optB88-vdW predicts that the (010) surface of GeSiO4 (space group Cmmm) (9.2 Å film) (remark: doubtful: it includes the strain energy of another functional's geometry) has a surface energy σ of 1.45 J/m^2. PBEsol predicts that Au2Cu (space group P-3m1, #164) has an E_f of 0.00 eV per atom.